formula & space group & method & result \\
\hline
BiCu₂AlS₄ & No. 121 & HSE06 & theoretical smallest direct gap 1.59 eV; theoretical band gap with SOC 0.71 eV; theoretical lowest direct energy gap with spin–orbit effects 1.22 eV \\
YNi₂Al₁₀ & No. 63 & r2SCAN & reflectance at 450 nm 64 %; reflectance at 550 nm 66 %; reflectance at 633 nm 67 %; reflectance at 650 nm 68 % \\